Simulation summary

Within DFT (r2SCAN), Li3Ni3MnO8 [C2/m] is found to have a magnetization M of 0.40 μ_B/atom.

Within DFT (PBEsol), Zr2Fe3Ga [P6_3/mmc] (+2.4% biaxial strain in the (10-10) plane) is found to have a magnetization M of 0.61 μ_B/atom.

Fe2CoNi [P-6m2] (+2% biaxial strain in the (11-20) plane) was studied in DFT (PBE), where its magnetization M equals 1.71 μ_B/atom.

Within DFT (r2SCAN), PtMn [P4/mmm] (remark: not the ground state) is found to have a magnetization M of 2.28 μ_B/atom.